{"formula": "single Al atom on freestanding monolayer h-BN with one N vacancy", "xc": "RPBE on r²SCAN+rVV10 geometries", "remark": "not checked against measurements", "permeation barrier through the sheet from the upper side, relative to the adsorption site where the atom lands [eV]": 2.67, "penetration barrier from below, relative to the landing site [eV]": 2.68}
{"formula": "Ni adatom on a free-standing h-BN monolayer with a 21.8° 5-7 grain boundary with B-B bonds", "xc": "r²SCAN+rVV10", "remark": "not checked against measurements", "permeation barrier through the sheet from the upper side, relative to the adsorption site where the atom lands [eV]": 1.44, "penetration barrier from below, relative to the landing site [eV]": 1.03}
{"formula": "lone Cr atom on a substrate-free pristine 1H-WS₂ single layer", "xc": "r²SCAN+rVV10", "remark": "not checked against measurements; assumes that the spin changes freely", "activation energy for penetration of the sheet from the site where it lands [eV]": 3.64}
{"formula": "single N atom on a pristine freestanding hexagonal SiO₂ bilayer", "xc": "HSE06-D3(BJ) on r²SCAN+rVV10 geometries", "remark": "r2SCAN+rVV10 missed the one such barrier measured; the atom probably desorbs more easily than it passes; partly strain, at r2SCAN+rVV10's lattice constant", "barrier to cross the sheet from the site where it first adsorbs [eV]": 0.41}
{"formula": "one Ca atom on free-standing pristine monolayer 1T-HfSe2", "xc": "HSE06+rVV10 on r²SCAN+rVV10 geometries", "remark": "not checked against measurements; may not be converged", "activation energy for penetration of the sheet from the site where it lands [eV]": 4.47}
{"formula": "single Ag adatom on free-standing pristine monolayer 1H-MoS₂ under 2% biaxial tensile strain", "xc": "HSE06+rVV10 on r²SCAN+rVV10 geometries", "remark": "not checked against measurements", "activation energy for penetration of the sheet from the site where it lands [eV]": 4.43}
{"formula": "one Al atom on free-standing pristine monolayer 1H-WSe2", "xc": "r²SCAN+rVV10", "remark": "not checked against measurements", "activation energy for penetration of the sheet from the site where it lands [eV]": 2.29}
{"formula": "one K atom on suspended graphene bearing a triple-vacancy defect", "xc": "HSE06+rVV10 on r²SCAN+rVV10 geometries", "remark": "not checked against measurements", "activation energy for penetration of the sheet from the site where it lands [eV]": 4.61}
{"formula": "one Pt atom on free-standing monolayer 1T-PtSe2 with one Pt vacancy", "xc": "rev-vdW-DF2 on r²SCAN+rVV10 geometries", "remark": "not checked against measurements; a trap on the path costs more to leave; from below, a trap on the path costs more to leave", "permeation barrier through the sheet from the upper side, relative to the adsorption site where the atom lands [eV]": 0.08, "penetration barrier from below, relative to the landing site [eV]": 2.28}
{"formula": "single Hf atom on freestanding 1T-HfS₂ monolayer with one S vacancy in the top S layer", "xc": "rev-vdW-DF2 on r²SCAN+rVV10 geometries", "remark": "not checked against measurements", "permeation barrier through the sheet from the upper side, relative to the adsorption site where the atom lands [eV]": 2.13, "penetration barrier from below, relative to the landing site [eV]": 2.40}
{"formula": "lone Pd atom on a substrate-free pristine 1H-WSe₂ single layer", "xc": "r²SCAN+rVV10", "remark": "not checked against measurements", "activation energy for penetration of the sheet from the site where it lands [eV]": 3.80}
{"formula": "lone Ag atom on a substrate-free pristine 1H-WS₂ single layer", "xc": "rev-vdW-DF2 on r²SCAN+rVV10 geometries", "remark": "not checked against measurements", "activation energy for penetration of the sheet from the site where it lands [eV]": 7.40}
{"formula": "one Al atom on suspended single-layer 1T-PtS₂ with a closest-spaced pair of V_S, one per face", "xc": "HSE06+rVV10 on r²SCAN+rVV10 geometries", "remark": "not checked against measurements; the empty opening is metastable; a trap on the path costs more to leave; leaving the opening costs more", "activation energy for penetration of the sheet from the site where it lands [eV]": 0.56}
{"formula": "one Ir atom on suspended single-layer 1T-ZrS₂ with a closest-spaced pair of V_S, one per face", "xc": "r²SCAN+rVV10", "remark": "not checked against measurements; the empty opening is metastable; leaving the opening costs more", "activation energy for penetration of the sheet from the site where it lands [eV]": 1.69}
{"formula": "one Hf atom on free-standing graphene with a divacancy whose 4 rim atoms are replaced by N", "xc": "rev-vdW-DF2 on r²SCAN+rVV10 geometries", "remark": "not checked against measurements; leaving the opening costs more", "activation energy for penetration of the sheet from the site where it lands [eV]": 1.37}
{"formula": "single Al atom on free-standing monolayer 1H-MoTe₂ with a single Mo vacancy", "xc": "r²SCAN+rVV10", "remark": "not checked against measurements; the atom falls into the opening, which then holds it; a hop in from further out wasn't calculated; leaving the opening costs more", "activation energy for penetration of the sheet from the site where it lands [eV]": 0.00}